formula; symmetry; functional; atomic volume [Å³ per atom]
Al₂CaAs₂; R3̄m, rhombohedral; N12-SX; 22.9